Calculations on the reaction SiH3Cl* → SiH2Cl* + H* on Si-terminated PtSi(011) (axes b < a < c) precovered with 3.8 CH2CHCH2 per nm² (1.58 nm² surface supercell) with harmonic transition-state theory on RPBE//rev-vdW-DF2 yield a lg(k_rev/s⁻¹) at 300 °C, site-normalised, unit coverages of 3.9 and a log10 of the reactive sticking probability at 300 °C, assuming no blocking by the layer of -12.2. With harmonic transition-state theory on r²SCAN+rVV10//rev-vdW-DF2, we obtain for the reaction HfCp2N* → HfCp2* + N* on Hf/N-terminated HfN(100) (remark: the same calculation in rev-vdW-DF2 missed its lab check on barriers; the barrier may be far too high, as the path may not begin at the reactant's lowest pose) a lg(k_rev/s⁻¹) at 300 °C, site-normalised, unit coverages of 7.7. Calculations on the reaction AlH(CH3)2* → Al(CH3)2* + H* on Al-terminated γ-TiAl(110) precovered with 8.8 Cl per nm² (1.37 nm² surface supercell) with harmonic transition-state theory on RPBE//rev-vdW-DF2 (remark: the surface itself rearranges; the layer rearranges into a lower form than its reference; an adsorbed state may be short-lived; the layer has a lower arrangement that the search missed; counts from the reactant's rearranged layer; the top may be too high, as its layer is in a higher form than the reactant's; the search may have missed a lower arrangement of the layer; may include a further rebuilding of the surface; the layer is metastable) yield a lg(k_rev/s⁻¹) at 300 °C, site-normalised, unit coverages of 7.2. With harmonic transition-state theory on rev-vdW-DF2, we obtain for CH3CH(CH2)NC(CH2)NCH(CH3)CH3(ads) → CH3CH(CH3)NC(CH2)NCH(CH2)CH2(ads) + H(ads) on NiSi(010) (Ni/Si termination, b < a < c) (remark: this method missed its lab check on barriers) a lg(k_rev/s⁻¹) at 300 °C, site-normalised, unit coverages of 7.6. Calculations on the reaction Pt(CH3)3(Cp)* + O* → Pt(cyclo[CCHCHCHCH])(CH3)3* + OH* on Pt(111) with harmonic transition-state theory on optB88-vdW//rev-vdW-DF2 (remark: the same calculation in rev-vdW-DF2 missed its lab check on barriers; an adsorbate's ring lies on the surface, and has nearly left its metal; a pose with a barely broken bond is lower) yield a lg(k_rev/s⁻¹) at 300 °C, site-normalised, unit coverages of -5.5. With harmonic transition-state theory on RPBE//rev-vdW-DF2, we obtain for the splitting of surface-bound Si2Cl6 into surface-bound SiCl2SiCl3 and one chlorine adatom on the silicon/titanium-terminated (131) face of C54 TiSi2 (a-axis shortest, c-axis longest) (remark: the saddle is mainly another motion than the bond's breaking) a lg(k_rev/s⁻¹) at 300 °C, site-normalised, unit coverages of -10.8 and a log10 of the reactive sticking coefficient at 300 °C of -9.4. Calculations on the decomposition of surface-bound Ir(CH2CHCH2) to surface-bound Ir(CH2CHCH) and H on Si-terminated IrSi(011) (b < a < c) bearing an Si precoverage of 15.3 per nm² (1.57 nm² surface supercell) with harmonic transition-state theory on rev-vdW-DF2 (remark: this method missed its lab check on clean surfaces' barriers; the surface itself rearranges; the layer is metastable) yield a lg(k_rev/s⁻¹) at 300 °C, site-normalised, unit coverages of -5.0. Calculations on the decomposition of adsorbed Mo(HBr)NBr2 to adsorbed MoNBr2 and HBr over the Mo/N-terminated (001) surface of β-Mo2N with harmonic transition-state theory on rev-vdW-DF2 (remark: this method missed its lab check on barriers; the saddle has no imaginary mode on a rigid slab) yield a lg(k_rev/s⁻¹) at 300 °C, site-normalised, unit coverages of 11.5. Calculations on the reaction Ru(tmm)(CO)3* + O* → Ru(CO)3* + CH2C(CH2)CH2O* on Ru(10-11) (tmm: trimethylenemethane) with harmonic transition-state theory on rev-vdW-DF2 (remark: this method missed its lab check on barriers; a ligand is bound by another atom than usual; only an estimate, as no saddle converged) yield a lg(k_rev/s⁻¹) at 300 °C, site-normalised, unit coverages of 2.6. Calculations on the reaction Al(C2H5)2(hfac)* → Al(C2H5)(hfac)* + C2H5* on Al/Cu-terminated θ-CuAl2(101) (hfac: hexafluoroacetylacetonate) with harmonic transition-state theory on RPBE//rev-vdW-DF2 (remark: an earlier saddle may be higher; further bonds break past the saddle) yield a lg(k_rev/s⁻¹) at 300 °C, site-normalised, unit coverages of 4.6 and a log10 of the reactive sticking coefficient at 300 °C of -11.8. Calculations on the reaction Al(CH3CH(CH2)CH3)2(Cp)* → Al(CH3CH(CH2)CH3)2* + (Cp)* on Al/Cu-terminated η2-CuAl(001) (axes b < c < a) with harmonic transition-state theory on optB88-vdW//rev-vdW-DF2 (remark: the same calculation in rev-vdW-DF2 missed its lab check on barriers) yield a lg(k_rev/s⁻¹) at 300 °C, site-normalised, unit coverages of 7.5 and a log10 of the reactive sticking coefficient at 300 °C of 0.0. With harmonic transition-state theory on rev-vdW-DF2, we obtain for the reaction SiI2N(C(CH3)(NCH(CH3)2))(CH(CH3)2)* → iPr-amd* + SiI2* on Co/Si-terminated CoSi2(110) (iPr-amd: N,N'-diisopropylacetamidinate) (remark: this method missed its lab check on barriers; an adsorbate has partly split; further bonds break past the saddle) a lg(k_rev/s⁻¹) at 300 °C, site-normalised, unit coverages of 2.0. With harmonic transition-state theory on rev-vdW-DF2, we obtain for the reaction Ir(EtCp)(cod)* → Ir(cyclo[C(CHCH3)CHCHCHCH])(cod)* + H* on Al/Ir-terminated IrAl(110) (cod: 1,5-cyclooctadiene) (remark: this method missed its lab check on barriers; an adsorbate's ring lies on the surface, and has nearly left its metal) a lg(k_rev/s⁻¹) at 300 °C, site-normalised, unit coverages of -6.1. With harmonic transition-state theory on optB88-vdW//rev-vdW-DF2, we obtain for the reaction Rh(cyclo[CH2CH2CHCHCH2CHCHCH])(Cp)* → Rh(Cp)* + cyclo[CH2CH2CHCHCH2CHCHCH]* on Rh(100) (remark: the same calculation in rev-vdW-DF2 missed its lab check on barriers; close to its periodic image, so may depend on the cell's size; DFT didn't follow the whole path; an earlier saddle may be higher) a lg(k_rev/s⁻¹) at 300 °C, site-normalised, unit coverages of 2.4. With harmonic transition-state theory on RPBE//rev-vdW-DF2, we obtain for breakdown of Co(PF3)4 already adsorbed on cobalt (0001) into Co(PF3)3* and PF3* (remark: a bond is so stretched that an adsorbate may be little more than its pieces; a ligand is bound by another atom than usual) a lg(k_rev/s⁻¹) at 300 °C, site-normalised, unit coverages of -11.7. With harmonic transition-state theory on optB88-vdW//rev-vdW-DF2, we obtain for the reaction Ru(cyclo[CCHCHCHCH])* → Ru* + cyclo[CCHCHCHCH]* on Ru/Si-terminated CsCl-type RuSi(110) precovered with 14.4 Si per nm² (0.97 nm² surface supercell) (remark: the same calculation in rev-vdW-DF2 missed its lab check on clean surfaces' barriers; the surface itself rearranges; the layer rearranges into a higher form than its reference, and a lower one may exist; only an estimate, as no saddle converged) a lg(k_rev/s⁻¹) at 300 °C, site-normalised, unit coverages of -3.4. With harmonic transition-state theory on RPBE//rev-vdW-DF2, we obtain for the elementary step HCN* → CH* + N* at the Si/Ti-terminated (0001) surface of Ti5Si3 (remark: the program warned about an electronic state; an adsorbed atom has sunk below the surface) a lg(k_rev/s⁻¹) at 300 °C, site-normalised, unit coverages of -17.8. With harmonic transition-state theory on optB88-vdW//rev-vdW-DF2, we obtain for the reaction H2* → 2 H* on Al/Sc-terminated Al3Sc(111) precovered with 16.4 Al per nm² (1.16 nm² surface supercell) (remark: the same calculation in rev-vdW-DF2 missed its lab check on clean surfaces' barriers; the surface itself rearranges) a lg(k_rev/s⁻¹) at 300 °C, site-normalised, unit coverages of -1.7. With harmonic transition-state theory on optB88-vdW//rev-vdW-DF2, we obtain for the surface step NH3* + F* → NH2* + HF* on the Al-terminated (110) surface of D0_23 ZrAl3 (remark: the same calculation in rev-vdW-DF2 missed its lab check on barriers) a lg(k_rev/s⁻¹) at 300 °C, site-normalised, unit coverages of 7.4. With harmonic transition-state theory on rev-vdW-DF2, we obtain for the reaction W(C2H5)Br4* + H* → WBr4* + C2H6* on W(110) (remark: this method missed its lab check on barriers; only an estimate, as no saddle converged; a reactant or product has no intact minimum) a lg(k_rev/s⁻¹) at 300 °C, site-normalised, unit coverages of -1.0. With harmonic transition-state theory on rev-vdW-DF2, we obtain for RuF5* + AlH2* → RuF4* + AlH2F* on RuAl(110) (Al/Ru termination) (remark: this method missed its lab check on barriers; the saddle has no imaginary mode on a rigid slab) a lg(k_rev/s⁻¹) at 300 °C, site-normalised, unit coverages of -9.5. Calculations on Si2H6(a) → SiH3SiH2(a) + H(a) on Si-terminated t-MoSi2(112) predosed to a coverage of 5.6 I atoms/nm² (1.24 nm² surface supercell) with harmonic transition-state theory on RPBE//rev-vdW-DF2 (remark: the surface itself rearranges; the layer rearranges into a higher form than its reference, and a lower one may exist; the barrier may be far too high, as the path may not begin at the reactant's lowest pose; the search may have missed a lower arrangement of the layer) yield a lg(k_rev/s⁻¹) at 300 °C, site-normalised, unit coverages of 4.6. Calculations on the reaction AlCpI2* → AlI2* + (Cp)* on Al-terminated Ni2Al3(10-11) with harmonic transition-state theory on rev-vdW-DF2 (remark: this method missed its lab check on barriers) yield a lg(k_rev/s⁻¹) at 300 °C, site-normalised, unit coverages of 5.6 and a log10 of the reactive sticking coefficient at 300 °C of 0.0. With harmonic transition-state theory on r²SCAN+rVV10//rev-vdW-DF2, we obtain for OH(a) → H(a) + O(a) on the (211) face of iridium precovered with oxygen at 9.1 atoms/nm² (1.09 nm² surface supercell) (remark: the same calculation in rev-vdW-DF2 missed its lab check on clean surfaces' barriers; the layer rearranges into a lower form than its reference; the layer rearranges into a higher form than its reference, and a lower one may exist; the layer has a lower arrangement that the search missed; the search may have missed a lower arrangement of the layer) a lg(k_rev/s⁻¹) at 300 °C, site-normalised, unit coverages of 7.2. Calculations on the reaction Co(CH3CH(CH3)NCHCHNC(CH3)CH3)(iPr-dad)* → Co(iPr-dad)* + CH3CH(CH3)NCHCHNC(CH3)CH3* on Al/Co-terminated CoAl(110) (iPr-dad: 1,4-diisopropyl-1,4-diazabutadiene) with harmonic transition-state theory on RPBE//rev-vdW-DF2 (remark: the barrier may be far too high, as the path may not begin at the reactant's lowest pose) yield a lg(k_rev/s⁻¹) at 300 °C, site-normalised, unit coverages of 2.8. With harmonic transition-state theory on RPBE//rev-vdW-DF2, we obtain for the reaction H2* + I* → HI* + H* on Al-terminated Al3Ti(110) precovered with 6.4 I per nm² (1.4 nm² surface supercell) (remark: the layer has a lower arrangement that the search missed; the surface itself rearranges; may be too fast, as any rise to the separated fragments isn't counted; a reactant or product has no intact minimum) a lg(k_rev/s⁻¹) at 300 °C, site-normalised, unit coverages of 1.8. Calculations on the reaction CH3* → CH2* + H* on Si-terminated NbSi2(10-12) precovered with 7.8 CH3 per nm² (1.53 nm² surface supercell) with harmonic transition-state theory on rev-vdW-DF2 (remark: this method missed its lab check on clean surfaces' barriers; the surface itself rearranges; an adsorbed state may be short-lived; the layer rearranges into a higher form than its reference, and a lower one may exist; may include a further rebuilding of the surface) yield a lg(k_rev/s⁻¹) at 300 °C, site-normalised, unit coverages of 7.3. With harmonic transition-state theory on RPBE//rev-vdW-DF2, we obtain for the reaction Rh(CH2CHCH2)(CO)* → Rh(CO)* + CH2CHCH2* on Al/Rh-terminated RhAl(110) precovered with 4.9 AlCl per nm² (1.01 nm² surface supercell) a lg(k_rev/s⁻¹) at 300 °C, site-normalised, unit coverages of 4.8. With harmonic transition-state theory on optB88-vdW//rev-vdW-DF2, we obtain for the reaction MoCp2Cl2* + BH2* → MoCp2Cl* + BH2Cl* on Mo(110) (remark: the same calculation in rev-vdW-DF2 missed its lab check on barriers; an adsorbate's ring lies on the surface, and has nearly left its metal; further bonds break past the saddle) a lg(k_rev/s⁻¹) at 300 °C, site-normalised, unit coverages of -14.9. Calculations on the reaction Ni(tmeda)(C2H5)Cl* + H* → Ni(tmeda)Cl* + C2H6* on Al-terminated NiAl(100) (tmeda: tetramethylethylenediamine) with harmonic transition-state theory on rev-vdW-DF2 (remark: this method missed its lab check on barriers; an earlier saddle may be higher) yield a lg(k_rev/s⁻¹) at 300 °C, site-normalised, unit coverages of -4.9. Calculations on the reaction Al(CH3)3* → Al(CH3)2* + CH3* on Al-terminated Al3Ta(110) precovered with 5.7 I per nm² (1.4 nm² cell) with harmonic transition-state theory on r²SCAN+rVV10//rev-vdW-DF2 (remark: the same calculation in rev-vdW-DF2 missed its lab check on clean surfaces' barriers; an adsorbed state may be short-lived; the layer rearranges into a higher form than its reference, and a lower one may exist; only an estimate, as no saddle converged) yield a lg(k_rev/s⁻¹) at 300 °C, site-normalised, unit coverages of 7.9. Calculations on the elementary step SiH2Cl2* → SiHCl2* + H* on the Cl-precovered (8.8 per nm²) Si-terminated RhSi(011) surface of MnP type, axes b < a < c (1.58 nm² surface supercell) with harmonic transition-state theory on r²SCAN+rVV10//rev-vdW-DF2 (remark: the same calculation in rev-vdW-DF2 missed its lab check on clean surfaces' barriers; the layer rearranges into a higher form than its reference, and a lower one may exist; an adsorbed state may be short-lived) yield a lg(k_rev/s⁻¹) at 300 °C, site-normalised, unit coverages of 0.5.